Simulation summary

Within r²SCAN+rVV10, the reaction Ru(tmm)(CO)3 → C7H5O3Ru* + H* (by C-H scission; Ru(tmm)(CO)3 = tricarbonyl(trimethylenemethane)ruthenium) at a full inhibitor layer of p-toluidine (bound by toluidine → C7H8N* + ½ H2; 1.9 per nm²) on bare Ru(0001) slab (1.57 nm² supercell) (remark: the inhibitors move aside, over an unknown barrier) is found to have a C–H distance of the forming or breaking bond in the activated complex of 1.56 angstrom, a H–Ru distance of the forming or breaking bond in the activated complex of 3.46 angstrom and a C–Ru distance of the forming or breaking bond in the activated complex of 2.10 angstrom.
Within r²SCAN+rVV10, the reaction Ru(EtCp)2 → C14H17Ru* + H* (by C-H scission, on the surface's metal atoms; Ru(EtCp)2 = bis(ethylcyclopentadienyl)ruthenium) at a full inhibitor layer of aniline (bound by aniline → C6H6N* + ½ H2; 3.5 per nm²) on W(110) + (2×1)-O(3-fold hollow) at θ = 1/2 (1.70 nm² supercell) (remark: an unconfirmed saddle; the inhibitors move aside, over an unknown barrier) is found to have a C–H distance of the forming or breaking bond in the activated complex of 1.66 angstrom, a H–W distance of the forming or breaking bond in the activated complex of 1.88 angstrom and a C–W distance of the forming or breaking bond in the activated complex of 2.38 angstrom.